Computed values

Formula & Space group & System & Functional & Remark & Result \\
\hline
a-InGaZnO$_4$ (cooling rate 3 K/ps) & - & O atom (neighbours Zn at 1.96 Å (which has 4 O), In at 2.04 Å (4 O), In at 2.13 Å (6 O), Zn at 2.15 Å (3 O); 2.62 Å from the defect) at an O vacancy (charge 0; the missing O was bonded to 1 In, 1 Ga and 2 Zn; nearest metals Zn at 1.7 Å, Ga at 1.8 Å, Zn at 2.3 Å, In at 2.4 Å and Zn at 2.9 Å) & LAK ΔSCF on r2SCAN geometries & not checked against measurements; a learned potential made the glass & E$_B$(O 1s) − ⟨E$_B$(O 1s, defect-free film)⟩ 0.25 eV \\
PCl$_3$/Si(100)-p(2×2), clean surface with buckled dimers & - & intact molecule, surface coverage 0.85 nm^-2 & r2SCAN+rVV10 & at best metastable, as a reacted form is lower in r2SCAN+rVV10 & shortest bond from adsorbate P to surface Si 2.30 Å; maximum change in P–Cl bond length upon adsorption -0.041 Å \\
HN(CH$_3$)$_2$_ads → N(CH$_3$)$_2$_ads + H_ads on aluminum-terminated Al$_3$Ti(110) & - & - & optB88-vdW//rev-vdW-DF2 & the same calculation in rev-vdW-DF2 missed its lab check & E$_a$ from the adsorbed reactant 1.16 eV; transition-state energy relative to the gas-phase reactant -0.01 eV \\
Cu(100) with 1.0×10¹⁴ Cl/cm² on its terrace & - & etch step *Cu + *Cl → CuCl(g) (the Cu is an adatom, and takes Cl from the terrace), 1.01 nm² supercell & rev-vdW-DF2//r2SCAN+rVV10 & not checked against measurements & ΔE to the separated products 2.81 eV; energy change of the surface reaction up to the adsorbed products, without desorption 0.11 eV; desorption energy of the product molecule 2.69 eV \\
zincblende indium phosphide & F$\bar{4}$3m, No. 216 & $\mathrm{Re_{In}}$, uncharged defects at 1E20/cm3, 300 K, relaxation-time approx. & r2SCAN + T-matrix and Boltzmann transport & this method missed its lab check & frequency up to which the spectral thermal conductivity integrates to 50% of κ$_{lat}$ 1.3 THz; phonon mean free path at 50% cumulative thermal conductivity 520 nm \\
gas-phase reaction MoOF4 + cyclo[OSiH2OSiH2] → MoO(OSiH2OSiH2F)F3 & - & second reactant: a molecular model of a siloxane ring of two Si; surface modeled: silica & PBE0-D3(BJ)//ωB97X-D3(BJ) & not checked against measurements; the new group bends back onto the metal, which a surface may not allow & molar reaction enthalpy Δ$_r$H at T = 298 K -178.2 kJ/mol \\
β-silicon carbide & - & $\mathrm{Cl_{C}}$, ground-state configuration in each charge state & r²SCAN & not checked against measurements & (2+/3+) defect level above the top of the valence band 1.04 eV; rate of change with pressure of E$_T$ − E$_V$ for the (+3/+2) level 0 meV/GPa; pressure coefficient of E$_C$ − ε(+3/+2) -3 meV/GPa \\
gas-phase ion-pair formation e⁻ + CuCp(N2) → CuCp⁻ + N2⁺ + e⁻ & - & - & PBE0-D3(BJ)//ωB97X-D3(BJ) & not checked against measurements; a structure keeps a stray imaginary mode & thermochemical onset at 0 K 16.03 eV \\
orthorhombic tantalum(V) nitride & - & $\mathrm{S_{N}}$, site 8f (3 × Ta, mean bond length 2.01 Å) & r²SCAN & - & sulfur Bader net charge at a total defect charge of +1 -1.02 e \\
germanium & P6$_3$/mmc, No. 194 & Hf substituting for Ge at the I3-type (T2) stacking fault on the (0001) plane, charge state 0, relative to its bulk site & PBEsol on rescaled r2SCAN geometries (VASP) & not checked against measurements & site energy at 1.2 Å from the fault center (hexagonal stacking) 0.107 eV; site energy ΔE in a cubic (ABC) stacking environment, 2.1 Å from the central plane of the planar defect 0.162 eV; site energy at 5.3 Å from the fault center (hexagonal stacking) 0.088 eV \\
free pair of neutral sulfur and palladium atoms & - & lowest-energy electronic solution found, vs. two non-interacting atoms & scalar-relativistic Hartree-Fock & not checked against measurements & E$_{int}$ at R = 1.2 Å 39.91 eV; E$_{int}$ at R = 1.3 Å 24.96 eV; E$_{int}$ at R = 1.4 Å 15.40 eV; E$_{int}$ at R = 1.5 Å 9.214 eV; E$_{int}$ at R = 1.6 Å 5.201 eV; E$_{int}$ at R = 1.8 Å 1.051 eV \\
amorphous In-Ga-Zn oxide (In:Ga:Zn = 2:2:1) & - & Zn atom (bonded to 4 O at 1.90 to 2.13 Å), defect-free, quenched sample 5 & r2SCAN with semicore states & such values missed their lab check; a learned potential made the glass & ⁶⁷Zn quadrupolar coupling constant C_Q -35.7 MHz \\
adsorbate-free Ru (0001) facet & - & Si atom (in ClSi; bonded to Cl, and to 3 Ru of the surface) of reacted SiCl2 (split into ClSi (on Ru) and Cl (on Ru)), surface coverage 0.99 nm⁻² & r2SCAN+rVV10 & other products may be lower & interatomic distance between bonded Si and Cl atoms 2.04 Å; distance from Si to the nearest surface Ru atom 2.34 Å; maximum Si–Ru bond distance to the substrate 2.36 Å; vertical position with respect to the top non-H surface atom prior to adsorption 1.7 Å \\
uncoated TiN(100) substrate & - & ordered monolayer of the carboxylic acid C9H18O2 (R-COOH → RCOO* + ½ H2, R = octyl) & BEEF-vdW on rev-vdW-DF2 geometries & this kind of calculation missed its lab check & energetically most favorable coverage on a per-molecule basis (out of 3.2, 3.74 and 4.48) 4.48 molecules/nm² \\
amorphous HfO2 with 6.7 OH per nm² & - & reaction C4H10N* + H2O → BuNH2 + OH* at a full inhibitor layer of butylamine (bound by BuNH2 + OH* → C4H10N* + H2O; 4.2 per nm²), 1.19 nm² cell & HSE06-D3(BJ)//r2SCAN+rVV10 & r2SCAN+rVV10 missed its lab check on layers' densities and losses; one patch of a glass that a learned potential made & adsorbed-product state energy with respect to the isolated reactants -0.76 eV; reaction energy between isolated reactants and isolated products -0.02 eV; desorption energy E$_{des}$ of the gas-phase product 0.75 eV \\
elementary step AlI$_4$* → AlI$_3$* + I* on the Al-terminated (110) surface of γ-TiAl & - & - & r2SCAN+rVV10//rev-vdW-DF2 & the same calculation in rev-vdW-DF2 missed its lab check; the slab's lower magnetic state isn't used; a reactant or product has no intact minimum & E$_a$ from the adsorbed reactant 0.05 eV \\